Simulation summary

* CsLiTe (space group P-6m2): PET-OMAD-S (machine-learned potential) volume 36 Å³/atom